| compound | symmetry | system | theory | remark | result |
|---|---|---|---|---|---|
| hexagonal Ag1 Al1 | P-6m2, No. 187 | ε_biax = +1% in the (0001) plane | EAM (force field) | doubtful: it relaxed to a cell whose proportions differ from the given one's by over 8% | E_strain 2.047 meV atom⁻¹; mean biaxial stress (tension positive) 1.876 GPa |
| rhombohedral aluminium oxide (Al2O3) | R-3, No. 148 | (0001) biaxial strain, ε_∥ = +1.6%, ε_⊥ = 0 | PBEsol | - | E_strain 7.847 meV atom⁻¹; mean biaxial stress (tension positive) 8.728 GPa |
| rhombohedral Hg2 Se1 Te1 | R3m, No. 160 | (10-10) biaxial strain, ε_∥ = +3%, ε_⊥ = 0 | PBEsol | - | E_strain 16.98 meV atom⁻¹; mean biaxial stress (tension positive) 2.684 GPa |
| rhombohedral aluminium carbide | - | ε_biax = +3% in the (0001) plane | PBEsol | - | E_strain 25.74 meV atom⁻¹; mean biaxial stress (tension positive) 11.28 GPa |
| orthorhombic Mg1 O5 Ti1 Zr1 | Amm2, No. 38 | shear strain of +4.5% between the [100] and [010] directions | SCAN | - | E_strain 6.558 meV atom⁻¹; shear stress 3.781 GPa |
| trigonal Hf1 S5 Se5 Sn3 Ti1 | P3m1, No. 156 | ε_biax = -1.5% in the (0001) plane | PBE+D3(BJ) | - | E_strain 4.878 meV atom⁻¹; mean biaxial stress (tension positive) -2.225 GPa |
| trigonal Mg1 O2 Zn1 | P3m1, No. 156 | ε_biax = +1% in the (0001) plane | PBE+D3 | - | E_strain 1.106 meV atom⁻¹; mean biaxial stress (tension positive) 1.857 GPa |
| monoclinic B4 Co2 Fe1 Ni1 | Pm, No. 6 | ε_biax = -2% in the (010) plane | LDA | - | E_strain 10.54 meV atom⁻¹; mean biaxial stress (tension positive) -11.38 GPa |